Calculated properties

* amorphous In-Ga oxide (In:Ga = 1:1), In atom (bonded to 5 O and 1 H; to 5 O without the defect; 2.23 Å from the defect) at interstitial H (charge -1; as H on metal; nearest metals In at 1.8 Å, In at 2.2 Å, In at 2.5 Å, Ga at 3.0 Å and Ga at 3.2 Å): LAK on r2SCAN geometries (remark: such values missed their lab check, which had only other elements; a learned potential made the glass; usually not the lowest form at this charge) ¹¹⁵In quadrupolar coupling constant C_Q 265 MHz
* single Br atom inserted into amorphous Ru50Ta50, in one cell, at the highest saddle of the easiest endless path, with nearby atoms Ru 2.36, Ru 2.42, Ta 2.54, Ta 2.54, Ta 2.61, Ta 2.64 Å away, without zero-point energy: PBEsol on rescaled r2SCAN geometries (remark: not checked against measurements; for H in metallic glasses such barriers are mostly above the measured ones; a learned potential made the glass) energy barrier to permeation per permeating atom measured from gas-phase Br2 4.00 eV